DFT results

Nb2Mo2O11 (R-3m) was studied in PBEsol (remark: doubtful: it includes the strain energy of another functional's geometry), where its formation energy equals -2.25 eV per atom.

Within MS0, In₆Ga₄As₅P₃Sb₂ (Cm) (remark: doubtful: it includes the strain energy of another functional's geometry) is found to have a formation energy of -0.20 eV per atom.

NaAlI₄ (I4̄) was studied in HSE06, where its formation energy equals -1.11 eV per atom.

Within HSE06, Sr2Pb4I5Br7 (Pm) (remark: doubtful: it includes the strain energy of another functional's geometry) is found to have a formation energy of -1.35 eV per atom.